{"compound": "Be2TiN2", "space_group": "P63/mmc", "method": "r2SCANh", "volume per atom [A^3/atom]": 7.5}
{"compound": "TiMoC2", "space_group": "I41/amd, tetragonal", "method": "DFT (r2SCAN)", "volume per atom [A^3/atom]": 10.2}